formula  space group  system  functional  remark  average outward movement of the atoms coordinating the defect site [angstrom]  maximum displacement of a host atom from its unrelaxed position [angstrom]
HfTaNbC3  P4mm  neutral vacancy on the Hf sublattice (site 1 of 2), cell size N_atoms = 48  r2SCAN  -  0.056  0.115
LaMn2Al2C  P4/mmm  neutral vacancy on the Al sublattice, cell size N_atoms = 24  r2SCAN  -  0.000  0.134
In7P2As2Sb3  P1  neutral vacancy on the In sublattice (site 1 of 7), cell size N_atoms = 28  r2SCAN  -  -0.308  0.684
Ba2ThCu2Se5  C2/m  neutral antisite Cu on the Se sublattice (site 1 of 3), cell size N_atoms = 30  r2SCAN  -  -0.057  0.106
Pb3SnS3Se  Cm  neutral antisite Se on the Sn sublattice (next to 3 S and 3 Se), cell size N_atoms = 48  PBEsol  -  0.179  0.663
Y2HfIr3  P4/mmm  neutral vacancy on the Ir sublattice (12-fold site), cell size N_atoms = 24  r2SCAN  -  -0.001  0.045
Co3Si  Fm-3m  neutral vacancy on the Si sublattice, cell size N_atoms = 32  PBEsol  -  -0.009  0.059
CrMn2Co  P4/mmm  neutral antisite Mn on the Cr sublattice, cell size N_atoms = 32  r2SCAN  doubtful  0.045  0.046
Cs2MnCl6  Fm-3m  neutral vacancy on the Cs sublattice, cell size N_atoms = 36  r2SCAN  -  0.024  0.036
MgY3Pd2CuAl2  Amm2  neutral Cu-on-Pd antisite, 36-atom cell  r2SCAN  -  -0.005  0.032
Ca2Ni3CuGa4  P-4m2  neutral antisite Ni on the Ga sublattice (site 3 of 3), cell size N_atoms = 30  r2SCAN  -  -0.155  0.271
GaAl3As4  I-42m  neutral vacancy on the As sublattice, cell size N_atoms = 32  r2SCAN  -  -0.183  0.260
LaZnHfAs3  P21/m  neutral As vacancy (next to 2 Hf, 3 La and 1 Zn), 24-atom cell  r2SCAN  -  -0.018  0.559
Ga3Al3N5P  Cm  neutral vacancy on the Al sublattice (next to 4 N), cell size N_atoms = 36  r2SCAN  -  0.254  0.296
KMgCl3  P4/mbm  neutral Cl vacancy (2-fold site), 40-atom cell  r2SCAN  -  -0.122  0.133
Zr7Te  Fm-3m  neutral vacancy on the Te sublattice, cell size N_atoms = 32  r2SCAN  -  0.025  0.025
Pt6PdSn  P4/mmm  neutral Sn vacancy, 32-atom cell  r2SCAN  -  -0.072  0.115
Hf3ZrRh2  P4/mmm  neutral Zr-on-Hf antisite (13-fold site), 24-atom cell  r2SCAN  -  0.009  0.016
MgZn3O4  P21/m  neutral vacancy on the Zn sublattice (site 1 of 3), cell size N_atoms = 32  r2SCAN  -  0.120  0.128
RbO4Br  Pnma  neutral vacancy on the O sublattice (site 1 of 3), cell size N_atoms = 48  HSE06  -  -0.061  0.320
FePd7  Fm-3m  neutral Pd vacancy (next to 2 Fe and 10 Pd), 32-atom cell  r2SCAN  -  -0.054  0.067
TaCu2Al  P4mm  neutral Al-on-Ta antisite, 32-atom cell  r2SCAN  -  -0.009  0.095
Ca2NH  R-3m  neutral vacancy on the Ca sublattice, cell size N_atoms = 28  r2SCAN  -  0.223  0.278
V3InC2  P63/mmc  neutral antisite In on the vanadium sublattice (3-fold site), cell size N_atoms = 48  r2SCAN  -  0.109  0.172
Ra2Sn  Fm-3m  neutral antisite Sn on the Ra sublattice, cell size N_atoms = 24  r2SCAN  -  -0.065  0.142
Zr4AlC2Sb  P-6m2  neutral Al-on-Sb antisite, 32-atom cell  r2SCAN  -  -0.001  0.078
Sn3Ge7Si2  C2  neutral Sn vacancy (next to 3 Ge and 1 Sn), 36-atom cell  r2SCAN  -  -0.352  0.737
V3CoGaSe8  R3m  neutral antisite Ga on the Se sublattice (next to 1 Co, 1 Ga and 2 V), cell size N_atoms = 26  PBEsol  -  0.072  0.224
BaZn2GeSi  I4mm  neutral antisite Zn on the Si sublattice, cell size N_atoms = 25  r2SCAN  -  0.017  0.055
Ti3CuZn2  P4/mmm  neutral Ti vacancy (next to 4 Cu, 4 Ti and 4 Zn), 24-atom cell  r2SCAN  -  -0.048  0.122
TaNbMo4P6  P-6m2  neutral Mo-on-Nb antisite, 48-atom cell  r2SCAN  -  -0.033  0.034
In3AlN4  Pmn21  neutral vacancy on the In sublattice (site 2 of 3), cell size N_atoms = 32  r2SCAN  -  0.170  0.252